rev-vdW-DF2 predicts that the dissociation step *CCHCH(O)CC → *CCCHO + *CHC on the (10$\bar{1}$5) facet of Ru (remark: this method missed its lab check) has an activation energy from the adsorbed reactant of 0.99 eV.